First-principles data

We ran harmonic transition-state theory on optB88-vdW//rev-vdW-DF2 on the reaction AlH2(Me-amd)* → AlH(Me-amd)* + H* on Al-terminated Ni2Al3(10-11) (Me-amd: N,N'-dimethylacetamidinate) (remark: the same calculation in rev-vdW-DF2 missed its lab check on barriers) and found that its base-10 logarithm of the forward reaction rate constant in s⁻¹ at 200 °C is 6.6, its base-10 logarithm of the forward reaction rate constant in s⁻¹ at 300 °C is 7.8, its base-10 logarithm of the forward reaction rate constant in s⁻¹ at 400 °C is 8.7, its log10 of the reverse rate constant in s⁻¹ at 300 °C, per site at unit coverages is 6.9 and its log10 of the probability of reaction per surface impingement from the gas at 300 °C is 0.0.
We ran r2SCAN+rVV10 on the reaction Zr-O + CH3OH → Zr-OCH3 + H-O of one molecule with one Zr-O bond in ZrO2 in non-crystalline form (at one 2.18 Å bond picked for a low product, with the attacked Zr bonded to 6 O, and the leaving O to 4 Zr at angles of 100°, 103° and 106° to the bond, at the transition state) (remark: a learned potential made the glass; other bonds change too; the attacked bond doesn't fully break) and found that its Bader atomic charge Q of the attacked zirconium centre is 2.63 e, its AIM charge on the departing oxygen atom is -1.33 e, its Bader charge q of the O from the incoming molecule is -1.23 e and its Bader charge on the transferred H atom is 0.58 e.
When a Co atom (in C12H10Co2O6; bonded to 5 C, and to Al of the surface) of reacted dicobalt hexacarbonyl tert-butylacetylene (rearranged) on bare (10-10) face of AlN (0.59 nm⁻² coverage) is calculated with r2SCAN+rVV10 (remark: other products may be lower), the minimum Co–C bond length is 1.70 Å, the maximum Co–C bond length is 2.09 Å, the length of the Co-Al bond to the substrate is 2.44 Å and the vertical distance above the highest heavy atom of the adsorbate-free surface is 2.5 Å.
We ran ωB97M-V//ωB97X-D3(BJ) on gaseous W(CH3CH2O)Cl4 and found that its spin multiplicity of the ground state is 2.
We ran r2SCAN molecular dynamics on the recoil ejection of Al from the surface of (110) surface of NiAl, initially bare, with 4.3 chlorine atoms added per square nanometer (kick along the outward normal to the Al atom, which has 6 Al-Ni, 4 Al-Al and 1 Al-Cl bonds to the surface and lies 1.92 Å below the highest atom, 0.92 nm² cell at 0 K, one trajectory after a recoil of 9.264 eV) and found that its peak retarding force on the recoiling aluminum atom is 4.76 eV/Å, its upward displacement of the Al atom at maximum force is 1.07 Å, its emission angle with respect to the normal at the moment the aluminum escapes the surface is 49 deg, its in-plane kinetic energy of Al on leaving the surface is 1.23 eV, its substrate kinetic energy as the aluminum atom escapes from the surface is 0.72 eV and its displacement of the most displaced slab atom as the aluminum atom clears the surface is 1.15 Å.
We ran DFT (r2SCAN) on a B_i center in ordered Mg0.25Zn0.75Se (space group #215) (chemically ordered alloy) and found that its closest boron–selenium distance, charge state +3 is 1.98 Å, its closest boron–zinc distance, charge state +1 is 1.96 Å, its closest boron–selenium distance, charge state 0 is 1.88 Å and its closest boron–selenium distance, charge state -1 is 1.94 Å.
We ran r2SCAN ΔSCF on a Zn atom (neighbours O at 1.88, 1.92, 2.00 and 2.06 Å; nearest metal Zn at 3.00 Å; 3.07 Å from the defect) at interstitial H (charge +1; as a hydroxyl; nearest metals Zn at 2.3 Å, Ga at 2.5 Å, Zn at 2.5 Å, In at 2.7 Å and Ga at 2.9 Å) in amorphous 2:1:2 indium-gallium-zinc oxide (remark: not checked against measurements; a learned potential made the glass; without the cell's charged background, about 0.2 eV higher per unit of positive charge) and found that its Zn 2p XPS binding energy shift vs. the mean over Zn atoms in the defect-free film is -0.11 eV.
When the gas-phase reaction Co(acac)2 + O → Co(CH3C(O)CHC(CH2)O)(acac) + OH (acac: acetylacetonate) is calculated with transition-state theory with Eckart tunneling on r2SCAN-D4//ωB97X-D3(BJ) (remark: not checked against measurements; the pair may be trapped as a complex), the log10 of the rate constant in cm³ molecule⁻¹ s⁻¹ (100 °C, sextet path, high-pressure limit) is -9.2, the log10 of the rate constant in cm³ molecule⁻¹ s⁻¹ (200 °C, sextet path, high-pressure limit) is -9.2, the log10 of the rate constant in cm³ molecule⁻¹ s⁻¹ (300 °C, sextet path, high-pressure limit) is -9.2 and the log10 of the rate constant in cm³ molecule⁻¹ s⁻¹ (400 °C, sextet path, high-pressure limit) is -9.1.
We ran DFT (r2SCAN) on an additional silver atom in the amorphous La2O3 matrix (charge state 0, averaged over cells) (remark: a learned potential made the glass; charge or spin leaves the guest in some cells) and found that its atoms-in-molecules charge of Ag at the migration TS is 0.04 e, its M_tot at the migration TS is 1 Bohr magnetons, its d_min(Ag–X), X = any atom, migration saddle point is 2.16 Å and its strain energy of the amorphous host at the migration saddle point is 1.09 eV.
We ran DD-PBE0 on r2SCAN geometries on an additional titanium atom in the amorphous HfO2 matrix (defect charge +4, E_F at mid-gap, mean over cells (lowest-energy site in each)) (remark: not checked against measurements; a learned potential made the glass) and found that its solution energy relative to a free Ti atom is -8.15 eV.
When the gas-phase dissociative electron attachment e⁻ + MnCp(CO)(SMe2) → MnCp(SMe2)⁻ (as loosely held pieces) + CO is calculated with PBE0-D3(BJ)//ωB97X-D3(BJ) (remark: not checked against measurements), the thermodynamic energy threshold E_thr at 0 K is 0.65 eV.
When the reaction SiHCl3* → SiCl3* + H* on Si-terminated NiSi2(111) precovered with 7.8 CO per nm² (1.15 nm² cell) is calculated with harmonic transition-state theory on rev-vdW-DF2 (remark: this method missed its lab check on clean surfaces' barriers; the surface itself rearranges; the layer rearranges into a lower form than its reference; the layer has a lower arrangement that the search missed; counts from the reactant's rearranged layer; the top may be too high, as its layer is in a higher form than the reactant's; the layer is metastable; only an estimate, as no saddle converged; may be too fast, as any rise to the separated fragments isn't counted), the base-10 logarithm of the forward reaction rate constant in s⁻¹ at 200 °C is -6.2, the base-10 logarithm of the forward reaction rate constant in s⁻¹ at 300 °C is -3.1 and the base-10 logarithm of the forward reaction rate constant in s⁻¹ at 400 °C is -0.9.
We ran DFT (r2SCAN) on an In atom (bonded to 5 O; to 6 O without the defect; 2.82 Å from the defect) at interstitial H (charge -1; as a hydroxyl; nearest metals In at 2.4 Å, In at 2.6 Å, In at 2.8 Å, In at 2.8 Å and In at 3.5 Å) in amorphous indium gallium oxide with an atomic In:Ga ratio of 3:1 (remark: such values missed their lab check, which had only other elements; a learned potential made the glass; it may ionize in a larger cell; metals trap two of the electrons, and in HSE06 such forms are almost never as stable as charge +1; includes a lasting rearrangement of the glass) and found that its ¹¹⁵In quadrupole coupling C_Q (eQV_zz/h) is 169 MHz and its quadrupole asymmetry parameter η is 0.55.
We ran harmonic transition-state theory on optB88-vdW//rev-vdW-DF2 on NH3* → NH2* + H* on Rh(211) precovered with 1.7 hfac nm⁻² (1.78 nm² cell, hfac: hexafluoroacetylacetonate) (remark: the same calculation in rev-vdW-DF2 missed its lab check on clean surfaces' barriers; the layer has a lower arrangement that the search missed; the search may have missed a lower arrangement of the layer; any barrier to entering the layer is left out) and found that its common logarithm of the reaction probability per surface collision from the gas phase at 300 °C, layer blocking not included is 0.0.
When the loss of one H atom from adsorbed HCOOH to the Ru(10-15) surface, leaving COOH* and H*, at a C2H5 precoverage of 5.9 per nm² (lateral cell area: 1.35 nm²) is calculated with rev-vdW-DF2 (remark: this method missed its lab check on clean surfaces' barriers; the layer rearranges into a higher form than its reference, and a lower one may exist; the layer has a lower arrangement that the search missed; the search may have missed a lower arrangement of the layer), the activation barrier relative to the adsorbed reactant is 0.70 eV.
When a nearest-neighbor C_O–Ti_Hf pair in ordered Hf0.5Zr0.5O2 (space group #7) (polar orthorhombic phase, Hf and Zr in alternate (001) planes, charge -1, spin 1/2, on the O site with 2 Hf and 1 Zr at a mean 2.11 Å, about C1 symmetry, nucleus: Zr with 6 O at 2.03 to 2.32 Å and 1 C at 2.27 Å, 2.27 Å from the atom with the most spin) is calculated with PBEsol on HSE06 geometries (remark: not checked against measurements; this charge is never the stable one), the e²qQ/h (⁹¹Zr) is 17.3 MHz.